Ag2MgGeS4 (Pmn21), Sb substitutional on Ge, 1-in-4 replacement by r2SCAN+D3(BJ) -> total spin moment m_s of the cell 1 μB, max. atomic spin moment m_s 0.188 μB
Rb2NiS2 (Immm), (010) surface, 10.7 Å film by HSE06 (remark: doubtful: it includes the strain energy of another functional's geometry) -> E_surf 0.6 J/m^2
cubic SnBaO3, S substitutional on O, with 8.33% sulfur by HSE06 -> calculated widest DOS gap near the Fermi level E_F 1.638 eV, calculated highest occupied to lowest unoccupied eigenvalue gap 1.638 eV [experimental value: SnBaO3 (cubic perovskite, Pm-3m): band gap 2.99 eV (single crystal, 298 K, indirect, melt-grown, undoped, optical absorption)]
Ni2Ge (P63/mmc) by r2SCAN -> unit-cell parameter a 3.980 angstrom, unit-cell parameter c 5.031 angstrom [experimental value: a = 3.95, c = 5.04 Å (NiAs type, composition may deviate from nominal)]
AuAsTe4 (C2/m), neutral Te interstitial, 36-atom supercell by r2SCAN -> maximum atomic displacement in the host lattice 3.190 angstrom
GaNiRuMg (F-43m), neutral Mg antisite on the Ga site, 32-atom supercell by r2SCAN -> average displacement of first-nearest-neighbor atoms away from the defect site 0.057 angstrom, maximum atomic displacement in the host lattice 0.062 angstrom
FeBa3N3 (P63/m) by HSE06 -> DOS within ~0.4 eV of E_F 0.097 states/eV per atom, max. atomic spin moment m_s 1.834 μB
Ta5CdS12 (P31m), middle pair by r2SCAN (remark: doubtful: it includes the strain energy of another functional's geometry) -> pair interaction energy (negative = attractive) -1.048 eV
BiPt2Sb (P-6m2), neutral Bi vacancy, vs. pure elements, 32 atoms/cell by LDA (remark: doubtful: it includes the strain energy of another functional's geometry) -> ΔE_f 2.5 eV
Ni3Ru4 (C2/m) by PET-OMat-S (machine-learned potential) (remark: without LO-TO splitting) -> maximum zone-center phonon frequency (no LO-TO splitting) 250 cm⁻¹
AlCuTi4 (P4/mmm), neutral Cu vacancy, vs. pure elements, 24 atoms/cell by MS0 (remark: doubtful: it includes the strain energy of another functional's geometry) -> ΔE_f 1.6 eV
Sn4Au4Cu3In (C2/m) by PBEsol -> lowest zone-center optical phonon frequency (negative if imaginary) 20.90 cm⁻¹